With PBE+D3(BJ), we obtain for In3GaTeSe3 [P3m1] (+2% uniaxial strain along [0001]) a mean electron mass of 0.08 electron masses.
Calculations on SrAl2ZrO6 [P4/mmm] with r2SCAN meta-GGA yield a mean electron mass of 0.65 electron masses.
With GLLB-SC, we obtain for Cu3NbSe2S2 [Cmm2] (+0.5% biaxial strain in the (001) plane) a mean electron mass of 1.10 electron masses.
Calculations on AuNaC₂N₂ [R3̄, No. 148] (at 7.5 GPa) with r2SCAN meta-GGA yield a mean electron mass of 0.08 electron masses.
Calculations on NbPb₂AlO₆ [Pmm2, No. 25] with r2SCAN meta-GGA (remark: doubtful) yield a mean electron mass of 1.12 electron masses.
With r2SCAN meta-GGA, we obtain for NaCuRe2O8 [I-4] (remark: doubtful) a mean electron mass of 4.67 electron masses.
Calculations on AlGa₅P₆ [P3m1, No. 156] (+1% uniaxial strain along [1-100], other dimensions held) with GLLB-SC yield a mean electron mass of 0.19 electron masses.
Calculations on Pb₂SSe [P4/nmm, No. 129] with r2SCAN+rVV10 yield a mean electron mass of 0.15 electron masses.
With GGA-PBEsol, we obtain for rhombohedral AlBiO₃ [R3c, No. 161] a mean electron mass of 0.41 electron masses.
With DFT-LDA, we obtain for Ti₂SrCaO₆ [Amm2, No. 38] a mean electron mass of 0.55 electron masses.
Calculations on MgGeN₂ [P3m1, No. 156] with GGA-PBE (remark: doubtful: the gap is so narrow that the bands may be inverted) yield a mean electron mass of 0.12 electron masses.
Calculations on HfZnP₂ [R3m, No. 160] (at 1 GPa) with GGA-PBE yield a mean electron mass of 0.85 electron masses.
Calculations on HfOS [P2₁3, No. 198] (-0.75% biaxial strain in the (001) plane) with GGA-PBEsol yield a mean electron mass of 0.86 electron masses.
With GLLB-SC, we obtain for spinel Al₂CdO₄ (+1.6% uniaxial strain along [001], other dimensions held) a mean electron mass of 0.36 electron masses.
Calculations on GaIn₂N₃ [Cm, No. 8] (-1.5% biaxial strain in the (010) plane) with GGA-PBEsol (remark: doubtful: the gap is so narrow that the bands may be inverted) yield a mean electron mass of 0.04 electron masses.
With mBJ, we obtain for MgZnO2 [P3m1] (+3% biaxial strain in the (0001) plane, other dimensions held) a mean electron mass of 0.43 electron masses.
Calculations on AlGaO3 [R3c] (+2.4% biaxial strain in the (0001) plane) with DFT-LDA yield a mean electron mass of 0.33 electron masses.
Calculations on Zr₂PbSnO₆ [Pmm2, No. 25] (+0.75% uniaxial strain along [010]) with GGA-PBE yield a mean electron mass of 0.37 electron masses.
Calculations on Ca3Zn2O5 [R-3m] with GGA-PBE yield a mean electron mass of 0.35 electron masses.
Calculations on TiZrHf₂Se₈ [I4̄, No. 82] with r2SCAN meta-GGA (remark: doubtful) yield a mean electron mass of 2.11 electron masses.
With GGA-PBEsol, we obtain for SnHfSr₂O₆ [P4/m, No. 83] (remark: doubtful) a mean electron mass of 0.46 electron masses.
With GLLB-SC, we obtain for BaSrTi2O6 [I4mm] (-2.4% biaxial strain in the (001) plane) (remark: doubtful) a mean electron mass of 0.79 electron masses.
With DFT-LDA, we obtain for Ga₂InAlS₆ [R3, No. 146] (+3% uniaxial strain along [11-20], other dimensions held) a mean electron mass of 0.10 electron masses.
Calculations on cubic TaAgO₃ (-3% biaxial strain in the (001) plane, other dimensions held) with GGA-PBEsol yield a mean electron mass of 0.33 electron masses.